Relaxed structures from a DFT study of an O vacancy near the interface of orthorhombic HfO2(100) on amorphous SiO2

They can include metastable forms and reference structures, such as a clean host or a free molecule. Learned potentials proposed many of the starting structures, and made any amorphous part.

A periodic cell (Hf50O173Si37, charge +2), relaxed in r2SCAN:
260
Lattice="11.2608 0 0 0.0512 11.2991 0 0 0 25.829" pbc="T T T"
O 9.625 7.997 0.007
O 11.151 10.247 0.023
O 6.692 1.097 0.141
O 2.852 6.026 0.179
O 4.916 7.66 0.226
O 9.255 1.927 0.327
O 0.311 6.77 0.34
O 7.218 8.853 0.283
O 4.831 4.141 0.44
O 2.433 10.926 0.386
Hf 2.403 1.849 0.928
Hf 9.062 4.13 0.947
Hf 1.069 4.954 0.909
Hf 3.528 9.294 1.06
Hf 11.238 8.597 1.172
Hf 6.79 10.705 1.242
Hf 4.606 5.886 1.276
Hf 10.424 0.622 1.424
Hf 5.874 2.799 1.355
Hf 8.186 7.396 1.404
O 4.216 1.6 1.793
O 10.855 3.709 1.847
O 8.745 10.706 1.757
O 6.54 6.19 1.881
O 1.835 8.436 1.901
O 7.668 3.337 2.428
O 2.017 3.413 2.433
O 5.322 10.074 2.415
O 0.94 1.107 2.455
O 8.851 5.602 2.587
O 9.887 7.919 2.554
O 6.468 1.032 2.724
O 3.241 5.59 2.683
O 4.142 7.91 2.66
O 10.996 10.203 2.676
O 0.724 6.121 2.969
O 7.473 8.619 3.028
O 3.013 10.69 3.049
O 9.765 1.625 3.129
O 5.291 3.977 3.063
Hf 4.592 0.527 3.592
Hf 0.262 2.854 3.594
Hf 7.019 5.108 3.634
Hf 2.401 7.31 3.597
Hf 9.226 9.678 3.694
Hf 7.918 1.825 4.002
Hf 3.412 4.067 4.003
Hf 10.263 6.294 4
Hf 5.619 8.573 3.962
Hf 1.257 10.851 3.973
O 3.47 1.964 4.482
O 10.296 4.229 4.531
O 5.79 6.509 4.497
O 1.248 8.76 4.531
O 8.045 11.064 4.537
O 0.504 1.301 5.035
O 5.029 10.335 5.047
O 7.268 3.57 5.063
O 2.724 5.819 5.121
O 9.52 8.091 5.052
O 1.659 3.55 5.226
O 8.42 5.821 5.213
O 6.126 1.318 5.303
O 3.914 8.066 5.283
O 10.654 10.355 5.255
O 4.636 4.26 5.739
O 6.899 8.807 5.721
O 9.115 2.03 5.775
O 0.149 6.521 5.751
O 2.433 11.048 5.755
Hf 0.058 8.614 6.244
Hf 2.294 1.805 6.261
Hf 9.068 4.084 6.265
Hf 4.541 6.328 6.258
Hf 6.802 10.877 6.251
Hf 10.33 0.647 6.582
Hf 5.835 2.89 6.638
Hf 1.349 5.124 6.633
Hf 8.075 7.406 6.561
Hf 3.627 9.652 6.62
O 6.381 6.227 7.13
O 4.102 1.754 7.225
O 10.883 3.968 7.193
O 1.877 8.559 7.198
O 8.625 10.808 7.158
O 0.827 1.147 7.612
O 9.834 7.95 7.643
O 7.602 3.449 7.712
O 3.126 5.659 7.685
O 5.397 10.22 7.703
O 8.748 5.674 7.833
O 10.991 10.174 7.814
O 6.493 1.172 7.931
O 1.98 3.389 7.927
O 4.235 7.969 7.906
O 9.739 1.741 8.444
O 5.239 3.968 8.434
O 0.748 6.267 8.36
O 7.478 8.528 8.371
O 3.069 10.799 8.395
Hf 9.147 9.733 8.808
Hf 4.722 0.66 8.935
Hf 0.185 2.886 8.927
Hf 6.907 5.227 8.886
Hf 2.465 7.399 8.869
Hf 1.218 10.813 9.117
Hf 10.157 6.406 9.156
Hf 7.889 1.938 9.289
Hf 3.415 4.04 9.32
Hf 5.674 8.688 9.286
O 5.663 6.627 9.713
O 1.253 8.755 9.805
O 10.344 4.388 9.874
O 8.145 11.197 9.913
O 3.526 1.953 10.014
O 0.606 1.226 10.139
O 2.721 5.808 10.231
O 9.558 8.165 10.236
O 10.602 10.382 10.31
O 7.274 3.715 10.379
O 8.383 5.963 10.379
O 5.029 10.446 10.367
O 6.153 1.465 10.568
O 1.602 3.505 10.602
O 3.778 8.193 10.636
O 6.924 8.935 10.997
O 9.094 2.193 11.123
O 4.626 4.306 11.058
O 0.105 6.66 11.053
O 2.229 10.834 11.059
Hf 11.197 8.717 11.349
Hf 2.169 1.555 11.497
Hf 8.994 4.259 11.483
Hf 4.442 6.38 11.456
Hf 6.802 10.967 11.622
Hf 10.003 0.474 11.667
Hf 1.174 5.197 11.793
Hf 8.123 7.502 11.838
Hf 5.917 3.048 12.034
Hf 3.653 9.729 12.075
O 6.358 6.258 12.169
O 10.805 3.918 12.479
O 8.506 11.051 12.57
O 0.292 1.434 12.669
O 2.883 5.904 12.747
O 9.777 8.161 12.824
O 3.506 0.707 12.892
O 10.976 10.219 12.88
O 8.773 5.753 12.964
O 6.134 1.254 13.055
O 1.907 3.199 13.223
O 7.483 3.741 13.187
O 4.629 7.654 13.189
O 5.312 10.304 13.157
Si 0.276 2.852 13.435
O 4.498 3.249 13.497
O 2.387 9.341 13.531
Si 6.085 7.108 13.615
O 7.278 8.148 13.583
Si 4.885 0.502 13.775
O 0.754 5.727 13.763
Si 10.242 9.224 13.977
Si 7.84 5.072 14.142
Si 2.234 6.021 14.297
Si 3.166 3.401 14.352
O 6.477 5.873 14.628
O 0.223 8.512 14.715
O 10.993 2.738 14.895
Si 1.8 8.767 14.938
O 2.943 4.808 15.085
O 9.173 9.613 15.109
O 2.498 7.33 15.172
O 4.809 0.683 15.384
O 2.839 2.252 15.438
O 8.752 4.92 15.451
O 0.347 0.333 15.907
Si 10.987 1.782 16.208
O 1.903 9.627 16.308
Si 4.1 1.813 16.365
O 9.485 7.327 16.375
O 4.986 3.182 16.494
O 9.437 1.572 16.596
Si 9.242 8.919 16.605
Si 9.41 5.747 16.701
Si 0.676 10.451 17.004
O 10.81 5.013 17.063
O 7.431 3.111 17.239
O 0.529 2.599 17.343
O 10.576 9.583 17.279
O 7.857 9.167 17.443
Si 5.983 3.63 17.704
Si 8.608 2.203 17.835
O 3.679 1.367 17.858
Si 11.035 3.802 18.137
O 6.054 5.201 18.115
O 8.592 5.568 18.059
O 1.102 11.148 18.4
O 7.942 1.013 18.69
O 9.651 3.123 18.678
Si 7.122 8.927 18.908
O 5.522 2.787 18.998
Si 7.314 5.821 18.979
O 5.502 9.069 19.173
Si 4.25 1.851 19.325
O 7.343 7.388 19.297
O 0.669 4.287 19.358
O 1.265 6.876 19.668
O 10.078 0.038 19.764
Si 8.492 0.123 19.923
O 7.855 9.961 19.914
Si 0.402 10.908 19.853
O 4.746 0.548 20.111
O 0.506 9.33 20.082
O 3.077 8.721 20.346
O 3.277 2.652 20.363
O 7.454 5.054 20.385
Si 1.163 5.417 20.368
Si 1.546 8.212 20.549
Si 4.686 8.773 20.571
O 2.64 5.1 20.911
O 1.035 0.43 21.057
O 5.088 4.325 21.18
O 8.166 0.895 21.284
O 5.172 7.414 21.317
Si 3.571 3.897 21.402
Si 4.722 0.174 21.691
Si 6.587 4.602 21.668
O 0.181 5.504 21.657
O 5.051 9.895 21.686
O 1.116 7.91 22.089
O 7.258 3.253 22.228
O 3.3 0.473 22.346
Si 7.317 1.658 22.394
Si 1.715 0.663 22.495
O 5.835 1.025 22.492
O 6.483 5.752 22.813
Si 0.451 6.609 22.814
Si 5.45 7.003 22.863
O 3.385 3.674 23.005
O 1.399 2.135 23.102
O 4.069 6.684 23.637
O 1.254 10.896 23.626
O 10.348 6.782 23.661
O 6.161 8.202 23.727
O 8.126 1.417 23.783
O 1.588 6.183 23.871
Si 2.511 2.846 24.087
Si 2.803 6.947 24.639
O 3.309 1.742 24.943
Si 10.124 6.447 25.242
O 2.622 8.476 25.15
Si 5.856 8.682 25.218
Si 1.141 11.082 25.209
Si 7.899 1.939 25.26
O 1.864 3.578 25.453
O 10.614 4.787 25.489
O 7.398 3.437 25.623
O 5.183 10.109 25.61
O 0.58 1.248 25.75
O 8.582 5.903 25.809

A periodic cell (Hf50O173Si37, charge +1, net moment 1 μB), relaxed in r2SCAN:
260
Lattice="11.2608 0 0 0.0512 11.2991 0 0 0 25.829" pbc="T T T"
O 9.63 7.982 0.003
O 11.15 10.233 0.026
O 6.693 1.083 0.139
O 2.859 6.016 0.168
O 4.921 7.646 0.216
O 9.258 1.911 0.309
O 0.322 6.763 0.329
O 7.223 8.844 0.272
O 4.837 4.134 0.43
O 2.437 10.917 0.386
Hf 2.4 1.841 0.935
Hf 9.064 4.117 0.946
Hf 1.076 4.952 0.931
Hf 3.532 9.286 1.067
Hf 11.24 8.583 1.176
Hf 6.793 10.692 1.244
Hf 4.608 5.875 1.278
Hf 10.42 0.614 1.427
Hf 5.871 2.789 1.353
Hf 8.187 7.383 1.4
O 8.745 10.699 1.75
O 4.216 1.589 1.787
O 10.857 3.688 1.84
O 6.545 6.178 1.871
O 1.841 8.421 1.889
O 0.942 1.092 2.449
O 7.668 3.32 2.421
O 2.015 3.396 2.432
O 5.317 10.055 2.404
O 9.887 7.904 2.549
O 8.854 5.587 2.575
O 4.146 7.886 2.645
O 6.463 1.015 2.722
O 3.226 5.569 2.667
O 10.993 10.191 2.67
O 5.29 3.973 3.049
O 0.72 6.103 2.951
O 7.474 8.614 3.01
O 3.014 10.671 3.035
O 9.762 1.613 3.122
Hf 4.591 0.51 3.595
Hf 0.26 2.839 3.599
Hf 7.024 5.094 3.634
Hf 2.407 7.296 3.599
Hf 9.23 9.662 3.697
Hf 7.914 1.81 4.007
Hf 3.414 4.054 4.005
Hf 10.263 6.279 4.001
Hf 5.623 8.557 3.957
Hf 1.256 10.836 3.97
O 3.474 1.951 4.469
O 10.293 4.216 4.519
O 5.79 6.493 4.48
O 1.238 8.744 4.503
O 8.051 11.05 4.531
O 0.501 1.285 5.022
O 9.519 8.076 5.044
O 5.033 10.318 5.033
O 7.264 3.557 5.055
O 2.727 5.803 5.11
O 1.661 3.533 5.215
O 8.424 5.807 5.201
O 10.658 10.34 5.247
O 6.136 1.297 5.306
O 3.914 8.051 5.252
O 4.639 4.242 5.729
O 0.155 6.505 5.732
O 6.9 8.789 5.703
O 2.436 11.033 5.736
O 9.112 2.017 5.765
Hf 0.062 8.598 6.242
Hf 2.292 1.79 6.261
Hf 9.064 4.073 6.27
Hf 4.545 6.318 6.257
Hf 6.811 10.856 6.261
Hf 10.318 0.63 6.585
Hf 5.83 2.869 6.645
Hf 1.35 5.108 6.634
Hf 8.078 7.394 6.57
Hf 3.63 9.635 6.608
O 6.389 6.198 7.107
O 1.896 8.52 7.14
O 4.102 1.729 7.207
O 10.885 3.949 7.171
O 8.626 10.787 7.161
O 0.822 1.129 7.589
O 9.848 7.931 7.63
O 7.603 3.428 7.705
O 3.135 5.634 7.673
O 5.396 10.2 7.685
O 8.751 5.661 7.824
O 10.986 10.164 7.798
O 6.492 1.151 7.942
O 1.977 3.369 7.915
O 4.25 7.942 7.86
O 0.756 6.235 8.341
O 7.484 8.511 8.349
O 9.733 1.733 8.432
O 5.238 3.941 8.425
O 3.065 10.771 8.38
Hf 9.167 9.701 8.838
Hf 4.719 0.631 8.944
Hf 0.177 2.877 8.925
Hf 6.918 5.205 8.881
Hf 2.478 7.384 8.852
Hf 1.207 10.796 9.104
Hf 10.17 6.408 9.165
Hf 7.89 1.921 9.308
Hf 3.412 4.013 9.317
Hf 5.67 8.671 9.281
O 5.663 6.592 9.675
O 1.216 8.735 9.674
O 10.311 4.358 9.85
O 8.194 11.201 9.932
O 3.506 1.93 9.986
O 0.608 1.217 10.103
O 2.721 5.79 10.221
O 9.58 8.146 10.224
O 5.029 10.416 10.337
O 10.637 10.354 10.317
O 7.269 3.702 10.381
O 8.382 5.957 10.373
O 6.147 1.44 10.579
O 1.593 3.505 10.602
O 3.805 8.159 10.55
O 4.628 4.283 11.041
O 0.082 6.616 11.014
O 6.955 8.926 10.953
O 9.094 2.194 11.135
O 2.174 10.781 11.089
Hf 4.447 6.366 11.416
Hf 0.1 8.71 11.387
Hf 2.151 1.54 11.488
Hf 8.995 4.26 11.477
Hf 6.756 10.935 11.634
Hf 9.968 0.433 11.65
Hf 1.206 5.226 11.802
Hf 8.198 7.53 11.82
Hf 5.898 3.033 12.059
O 6.364 6.317 12.131
Hf 3.512 9.604 12.136
O 10.803 3.963 12.497
O 0.274 1.46 12.617
O 8.475 11.028 12.569
O 2.959 5.843 12.771
O 9.868 8.159 12.832
O 3.494 0.841 12.871
O 11.001 10.262 12.887
O 8.763 5.78 12.957
O 6.111 1.252 13.082
O 4.612 7.718 13.109
O 5.256 10.314 13.102
O 1.895 3.229 13.225
O 7.452 3.779 13.188
Si 0.27 2.858 13.409
O 4.51 3.331 13.529
Si 6.083 7.188 13.547
O 7.285 8.219 13.531
O 0.782 5.828 13.739
Si 4.832 0.49 13.752
O 2.645 9.697 13.92
Si 10.319 9.238 13.979
Si 7.801 5.123 14.12
Si 2.265 6.072 14.29
Si 3.153 3.445 14.353
O 6.454 5.963 14.589
O 0.334 8.614 14.735
O 10.997 2.694 14.873
O 2.893 4.833 15.118
O 2.571 7.383 15.149
Si 1.902 8.858 15.067
O 9.218 9.598 15.099
O 4.765 0.661 15.37
O 2.831 2.284 15.434
O 8.694 4.954 15.446
O 0.387 0.295 15.935
Si 11.018 1.752 16.191
Si 4.086 1.806 16.342
O 9.506 7.331 16.382
O 5.003 3.156 16.483
O 1.881 9.543 16.546
O 9.467 1.538 16.59
Si 9.233 8.921 16.596
Si 9.399 5.749 16.685
O 10.792 4.992 17.021
Si 0.644 10.443 17.084
O 7.451 3.087 17.229
O 0.545 2.599 17.319
O 10.515 9.612 17.336
O 7.821 9.146 17.407
Si 5.999 3.6 17.688
O 3.67 1.371 17.846
Si 8.629 2.175 17.817
Si 11.038 3.794 18.104
O 6.067 5.173 18.092
O 8.608 5.567 18.064
O 1.02 11.216 18.455
O 7.953 0.986 18.665
O 9.666 3.101 18.662
Si 7.089 8.911 18.871
O 5.532 2.771 18.991
Si 7.313 5.806 18.962
O 5.472 9.061 19.151
Si 4.245 1.85 19.31
O 0.66 4.306 19.326
O 7.308 7.374 19.269
O 1.262 6.887 19.664
O 10.027 0.013 19.867
Si 8.441 0.103 19.925
O 7.817 9.939 19.887
Si 0.358 10.922 19.906
O 4.734 0.549 20.108
O 0.504 9.342 20.096
O 3.276 2.654 20.351
O 7.45 5.049 20.375
Si 1.155 5.422 20.351
O 3.069 8.73 20.358
Si 1.54 8.218 20.553
Si 4.68 8.779 20.564
O 2.627 5.095 20.9
O 0.991 0.454 21.095
O 5.077 4.337 21.168
O 8.056 0.881 21.264
O 5.168 7.421 21.309
Si 3.562 3.896 21.394
O 0.174 5.503 21.643
Si 4.7 0.178 21.688
Si 6.576 4.607 21.657
O 5.059 9.904 21.674
O 1.106 7.907 22.089
O 7.235 3.257 22.229
O 3.272 0.452 22.335
Si 7.266 1.663 22.4
Si 1.696 0.667 22.519
O 5.776 1.053 22.515
O 6.482 5.76 22.799
Si 0.45 6.598 22.81
Si 5.447 7.009 22.855
O 3.381 3.668 22.997
O 1.393 2.14 23.123
O 4.068 6.68 23.623
O 1.243 10.889 23.636
O 10.348 6.764 23.658
O 6.158 8.206 23.718
O 8.101 1.411 23.77
O 1.595 6.173 23.857
Si 2.516 2.848 24.098
Si 2.805 6.94 24.635
O 3.314 1.737 24.942
O 2.628 8.47 25.139
Si 10.131 6.433 25.243
Si 5.856 8.675 25.215
Si 1.14 11.071 25.221
Si 7.895 1.927 25.256
O 1.872 3.575 25.464
O 10.622 4.778 25.495
O 7.399 3.426 25.617
O 5.184 10.1 25.605
O 0.581 1.239 25.751
O 8.586 5.889 25.799

A periodic cell (Hf50O173Si37, charge +2), relaxed in r2SCAN:
260
Lattice="11.2608 0 0 0.0512 11.2991 0 0 0 25.829" pbc="T T T"
O 11.138 10.238 0.007
O 6.673 1.086 0.136
O 2.839 6.018 0.18
O 4.899 7.653 0.22
O 9.238 1.908 0.305
O 0.29 6.752 0.338
O 7.202 8.842 0.278
O 4.822 4.136 0.433
O 2.419 10.916 0.375
Hf 2.392 1.837 0.916
Hf 9.047 4.111 0.93
Hf 1.055 4.935 0.891
Hf 3.509 9.284 1.054
Hf 11.222 8.586 1.155
Hf 6.775 10.694 1.235
Hf 5.86 2.786 1.341
Hf 4.592 5.878 1.271
Hf 10.41 0.61 1.408
Hf 8.174 7.383 1.394
O 8.73 10.692 1.746
O 4.204 1.588 1.785
O 10.839 3.694 1.833
O 6.526 6.183 1.877
O 1.816 8.424 1.896
O 0.925 1.095 2.439
O 7.653 3.324 2.414
O 2.004 3.402 2.418
O 5.311 10.06 2.411
O 9.874 7.906 2.542
O 8.835 5.589 2.581
O 6.454 1.018 2.715
O 3.231 5.578 2.68
O 4.126 7.898 2.653
O 10.981 10.189 2.661
O 0.708 6.104 2.969
O 7.46 8.602 3.022
O 2.999 10.676 3.032
O 9.748 1.612 3.113
O 5.279 3.963 3.057
Hf 4.579 0.512 3.58
Hf 0.246 2.842 3.58
Hf 7.005 5.094 3.624
Hf 2.382 7.296 3.588
Hf 9.21 9.662 3.681
Hf 7.904 1.811 3.988
Hf 3.398 4.054 3.993
Hf 10.246 6.279 3.993
Hf 5.604 8.558 3.953
Hf 1.242 10.835 3.956
O 3.455 1.951 4.466
O 10.274 4.215 4.524
O 5.777 6.492 4.496
O 1.23 8.745 4.525
O 8.032 11.05 4.528
O 0.487 1.283 5.01
O 9.501 8.077 5.045
O 5.014 10.32 5.036
O 7.252 3.556 5.054
O 2.71 5.805 5.114
O 1.636 3.539 5.201
O 8.399 5.808 5.218
O 10.638 10.339 5.239
O 6.112 1.304 5.293
O 3.898 8.052 5.274
O 4.621 4.242 5.743
O 0.131 6.51 5.749
O 6.879 8.79 5.716
O 2.421 11.029 5.738
O 9.097 2.018 5.763
Hf 2.282 1.79 6.235
Hf 4.526 6.315 6.248
Hf 11.297 8.6 6.234
Hf 6.782 10.861 6.243
Hf 9.043 4.072 6.258
Hf 10.299 0.621 6.559
Hf 5.827 2.868 6.627
Hf 1.337 5.112 6.618
Hf 8.049 7.395 6.564
Hf 3.615 9.638 6.61
O 6.355 6.213 7.148
O 8.597 10.784 7.147
O 4.094 1.738 7.207
O 10.86 3.968 7.188
O 1.861 8.543 7.192
O 0.796 1.129 7.571
O 9.81 7.936 7.635
O 7.581 3.444 7.712
O 3.114 5.638 7.672
O 5.382 10.198 7.694
O 8.729 5.656 7.847
O 10.948 10.156 7.803
O 6.487 1.157 7.921
O 1.982 3.358 7.859
O 4.224 7.947 7.898
O 9.701 1.745 8.421
O 0.737 6.232 8.37
O 7.443 8.494 8.388
O 3.05 10.777 8.378
O 5.244 3.935 8.465
Hf 9.102 9.731 8.823
Hf 4.718 0.626 8.92
Hf 0.17 2.844 8.862
Hf 6.888 5.225 8.898
Hf 2.465 7.383 8.855
Hf 10.128 6.436 9.145
Hf 1.194 10.756 9.088
Hf 7.866 1.929 9.296
Hf 3.415 3.975 9.27
Hf 5.63 8.653 9.326
O 5.594 6.564 9.775
O 1.194 8.691 9.756
O 8.146 11.214 9.919
O 3.498 1.914 9.963
O 10.438 4.408 9.96
O 0.568 1.178 10.069
O 2.714 5.747 10.193
O 9.518 8.175 10.231
O 10.577 10.364 10.312
O 1.57 3.452 10.433
O 7.27 3.724 10.399
O 8.377 5.946 10.389
O 5.01 10.43 10.351
O 6.126 1.471 10.558
O 3.762 8.156 10.66
O 11.259 6.66 11.032
O 6.888 8.916 11
O 2.118 10.736 11.042
O 9.103 2.224 11.135
O 4.503 4.246 11.17
Hf 11.197 8.732 11.345
Hf 2.113 1.495 11.425
Hf 9.003 4.274 11.509
Hf 1.093 5.128 11.472
Hf 4.354 6.33 11.528
Hf 9.963 0.464 11.667
Hf 6.74 10.957 11.681
Hf 8.086 7.505 11.844
Hf 5.936 3.033 12.024
Hf 3.621 9.772 12.146
O 6.308 6.224 12.195
O 0.226 1.526 12.576
O 10.906 4.109 12.613
O 2.292 6.301 12.638
O 8.491 11.006 12.559
O 3.381 0.583 12.779
O 9.754 8.174 12.8
O 10.994 10.218 12.903
O 6.221 1.264 13.019
O 2.008 3.082 12.971
O 8.779 5.766 12.98
O 5.253 10.456 13.144
O 7.49 3.755 13.207
O 4.56 7.55 13.275
Si 0.385 2.904 13.423
O 4.431 2.687 13.496
Si 6.064 7.057 13.647
O 7.209 8.154 13.56
O 2.418 9.303 13.613
Si 4.765 0.841 13.707
O 3.993 5.036 14.029
Si 10.276 9.184 13.977
Si 3.125 3.58 14.212
Si 7.88 5.067 14.178
Si 2.638 5.975 14.235
O 0.251 8.363 14.635
O 1.765 4.691 14.662
O 6.567 5.901 14.696
O 11.08 2.657 14.858
Si 1.815 8.653 14.967
O 9.223 9.566 15.12
O 2.545 7.225 15.218
O 4.677 0.807 15.344
O 2.84 2.597 15.48
O 8.824 4.888 15.463
O 0.395 0.281 15.925
Si 11.046 1.747 16.192
Si 4.073 1.985 16.328
O 1.86 9.495 16.346
O 9.518 7.291 16.389
O 5.055 3.284 16.504
O 9.484 1.575 16.565
Si 9.258 8.879 16.619
Si 9.454 5.713 16.734
Si 0.687 10.398 17.026
O 10.852 4.984 17.091
O 0.574 2.556 17.342
O 7.488 3.129 17.257
O 10.575 9.554 17.305
O 7.868 9.126 17.443
Si 6.043 3.647 17.736
O 3.641 1.506 17.816
Si 8.658 2.19 17.816
Si 11.091 3.757 18.141
O 8.643 5.555 18.099
O 6.111 5.21 18.178
O 1.128 11.097 18.414
O 7.978 0.993 18.646
O 9.705 3.083 18.683
Si 7.137 8.909 18.912
O 5.565 2.772 19.007
Si 7.376 5.824 19.032
O 5.511 9.011 19.148
Si 4.246 1.884 19.292
O 7.412 7.391 19.349
O 0.726 4.238 19.366
O 1.25 6.849 19.663
O 10.087 0.006 19.758
Si 8.501 0.124 19.902
O 7.834 9.978 19.907
Si 0.41 10.882 19.861
O 4.676 0.531 20.04
O 0.505 9.308 20.115
O 3.079 8.681 20.324
O 3.305 2.68 20.365
O 7.512 5.061 20.44
Si 1.179 5.391 20.37
Si 1.549 8.18 20.547
Si 4.688 8.744 20.546
O 2.658 5.119 20.935
O 1.032 0.43 21.052
O 8.185 0.93 21.248
O 5.115 4.349 21.182
O 5.173 7.398 21.317
Si 3.599 3.914 21.407
Si 4.705 0.167 21.622
O 5.052 9.892 21.633
Si 6.609 4.61 21.698
O 0.184 5.468 21.654
O 1.136 7.867 22.09
O 3.303 0.456 22.328
O 7.259 3.255 22.267
O 5.826 1.029 22.402
Si 7.312 1.654 22.366
Si 1.722 0.658 22.483
O 6.484 5.757 22.845
Si 0.45 6.574 22.809
Si 5.44 7 22.865
O 3.413 3.671 23.009
O 1.416 2.133 23.09
O 4.055 6.68 23.634
O 10.343 6.761 23.649
O 1.252 10.893 23.613
O 6.138 8.213 23.72
O 8.089 1.372 23.769
O 1.575 6.151 23.882
Si 2.526 2.839 24.077
Si 2.788 6.933 24.636
O 3.315 1.733 24.94
O 2.598 8.462 25.148
Si 7.879 1.918 25.24
Si 10.11 6.431 25.23
Si 5.838 8.678 25.214
Si 1.129 11.074 25.195
O 1.863 3.566 25.442
O 10.599 4.768 25.473
O 7.386 3.42 25.604
O 5.165 10.103 25.611
O 0.569 1.24 25.736
O 8.569 5.888 25.801
O 9.61 7.983 25.82
